Computed values

ωB97M-V/SMD//B3LYP-D4 gives the transition state of the first step in aqueous-phase Si-O cleavage of the SiO2 model compound Si(OH)3-OSi(OH)2F by F⁻ (3 further explicit waters, etchant at 1 mol/L, associative path; at this point: Si-F forms) a Wiberg bond order between the central Si and the leaving O of 0.64, an IAO charge on the central Si atom of 1.92 e, an IAO charge q(O) of the leaving atom of -1.03 e and a WBI(Si–F, forming) of 0.20.

LC-ωPBE-D3(BJ)/SMD//B3LYP-D4 predicts that the reaction of H3O⁺(aq) with the SiO2 model cluster SiF3-OSiH3 that hydrolyzes the Si–O bond (1 further explicit water, etchant at 1 mol/L, associative path) (remark: this method missed its lab check; with so few waters the barrier may be far off) has a Gibbs energy of activation at 25 °C taken as the largest increase from the reactants or any preceding minimum of 107.4 kJ mol⁻¹ and a log₁₀(k_TST/s⁻¹) per bond (25 °C, [etchant] = 1 M) of -6.0.

HSE06-D3(BJ) gives the band of the rock of CH3 bonded to Mg and Si (mixed with the rock of CH3 bonded to Si; the higher in wavenumber of 2 such; one mode per cell) at the reacting site after the step SiMe3(NMe2) → SiMe3* + NMe2* on bare MgO(100) surface with no adsorbates (1.4 nm² surface cell) (remark: such values missed their lab check in r2SCAN+rVV10; the product may have lower forms) a ν̃_harm of 866 cm^-1.

HSE06 ΔSCF on r2SCAN+rVV10 geometries gives a Si atom (in SiH3; bonded to 3 H, and to Si of the surface) of the adsorbed product of the step Si-H* + SiH3(NiPr2) → Si-SiH3* + HNiPr2 on H-terminated Si(110) (one H per top-layer Si atom) (θ = 0.80 nm⁻²) (remark: its lab check passed, but had no case like this; the product may have lower forms) a Si 2p3/2 core-level binding energy (CLBE, from the surface's pre-adsorption vacuum level, aligned to one measured peak) of 104.75 eV and a Si 2p3/2 BE shift from the substrate signal of 0.80 eV.

RPBE//r2SCAN+rVV10 predicts that ruthenium (10-10) surface, bare before adsorption, with 26.2 × 10¹⁴ F atoms/cm² adsorbed (0.92 nm² supercell) (remark: a rebuilt layer, which a real surface needn't reach; its electronic state is in doubt; r2SCAN+rVV10 missed its lab check on level shifts; r2SCAN+rVV10's magnetism here may be an artefact) has an electron work function of 6.86 eV and a change in work function from the unmodified surface of 2.29 eV.

DFT (r2SCAN) gives an O atom (neighbours Ga at 1.83 Å (which has 3 O), Ga at 1.85 Å (4 O), Ga at 1.87 Å (5 O); 2.45 Å from the defect) at interstitial H (charge -1; as H on metal; nearest metals Ga at 1.6 Å, Ga at 2.3 Å, Ga at 2.5 Å, Ga at 2.7 Å and Ga at 3.0 Å) in amorphous In-Ga-Zn oxide (In:Ga:Zn = 2:3:1) (remark: such values missed their lab check; a learned potential made the glass; usually not the lowest form at this charge) a ¹⁷O QCC (C_Q) of 4.57 MHz and a η_Q of 0.52.

scalar-relativistic r2SCAN predicts that the lanthanum–lead neutral-atom pair in isolation (lowest electronic state found, head-on collision, vs. center-of-mass energy) (remark: not checked against measurements; r2SCAN's free La atom has a configuration that isn't the lowest in CCSD(T); lacks spin-orbit coupling, which matters here) has a minimum internuclear distance at a collision energy of 1 eV of 2.251 Å, a minimum internuclear distance at a collision energy of 3 eV of 2.141 Å, a minimum internuclear distance at a collision energy of 10 eV of 1.926 Å, a minimum internuclear distance at a collision energy of 30 eV of 1.659 Å and a minimum internuclear distance at a collision energy of 100 eV of 1.332 Å.

LAK on r2SCAN geometries predicts that anatase TiO2:Cl (I41/amd) with Cl_O on 1.56% of O sites, 9.1×10²⁰ cm⁻³ (periodic neutral doping, host r2SCAN lattice, single mirror plane at the site, without spin-orbit coupling) (remark: not checked against measurements; another form is close in energy, and other methods may prefer it) has a Fermi level relative to the conduction band minimum of the undoped host at the same electron concentration with a jellium background of 0.308 eV.

DFT (r2SCAN) predicts that Al on Ge's site next to N on Ge's site in diamond-cubic Ge [Fd-3m] (net spin 1 μB at charge -1 and 0 μB at charge -2) (remark: one charge is never the lowest (negative U); the carrier changes its orbital on the way; from an extrapolated curve; such barriers missed their lab check, and real ones can be far lower) has a classical barrier for hole capture at charge state -2 (configuration-coordinate diagram) of 0.01 eV.

r2SCAN-D4/SMD//B3LYP-D4 predicts that the aqueous cleavage of the Ge-Ge bond of Ge(OGeH3)(GeH3)2-GeH3 (a cluster model of germanium under its native oxide) by HF (3 extra explicit H2O, [etchant] = 1 M, direct route, no adduct) (remark: this method missed its lab check; in ωB97M-V/SMD it lies below a neighboring minimum, so is no barrier from that side) has a TS2 free energy referenced to the free reactants (H-transfer step, T = 25 °C) of 115.8 kJ mol⁻¹.

DFT (r2SCAN) predicts that He migration by the interstitial mechanism in ZrSi2 [Cmcm] (remark: not checked against measurements; reaching this path from the most stable site may cost more) has an E_m in the (010) plane (w/o ZPE) of 1.47 eV and a ZPE-corrected diffusion barrier in the (010) plane of 1.41 eV.

rev-vdW-DF2 predicts that the band of the antisymmetric N-C stretch of CH3 bonded to N (3 modes per cell) at the reacting site after the step O-H* + Hf(NMe2)4 → O-Hf(NMe2)3* + HNMe2 on β-Si3N4(0001) with 6.0 OH and 6.0 NH per nm² (1.5 nm² cell) (remark: such values missed their lab check in r2SCAN+rVV10; the product may have lower forms) has an intensity-weighted mean harmonic frequency of 1151 cm^-1.

DFT-LDA gives layered hexagonal (held flat) AlN with Be on 25% of the cation sites and Ge on 25% of the cation sites (stress-free, one quasi-random Al24Be12Ge12N48 cell) (remark: the same calculation in HSE06 missed its lab check) a calculated energy gap (counting any defect levels) of 0.97 eV.

HSE06 ΔSCF on r2SCAN+rVV10 geometries gives a Ge atom (in Cl3Ge; bonded to 3 Cl, and to O of the surface) of reacted GeCl4 (split into Cl3Ge (on O and Zr) and Cl (on Zr)) on clean m-ZrO2(-111) (θ = 0.75 nm⁻²) (remark: not checked against measurements; a 3p hole stands in for the 3d one; other products may be lower) a Ge 3d5/2 CLS relative to Ge coordinated to 4 Cl in an isolated GeCl4 molecule of -1.28 eV.

binary-encounter-Bethe (BEB) theory on G0W0 levels//ωB97X-D3(BJ) predicts that gaseous AlH(OSiMe3) (name: hydrido(trimethylsiloxo)aluminium) (remark: not checked against measurements) has an electron energy at the ionization cross section maximum of 68 eV.

rev-vdW-DF2//r2SCAN+rVV10 gives a neutral Si atom on P's site in clean InP(110) surface (1.47 nm² supercell) (remark: r2SCAN+rVV10 missed its lab check) a segregation energy, 6th atomic layer → first (top) atomic layer (negative = favourable) of -0.19 eV, a ΔE_seg from layer 6 to layer 2, negative when the atom prefers layer 2 of -0.08 eV, a 6th-to-3rd-layer segregation energy, negative when segregation is favoured of -0.01 eV and an E(layer 4) − E(layer 6) of -0.03 eV.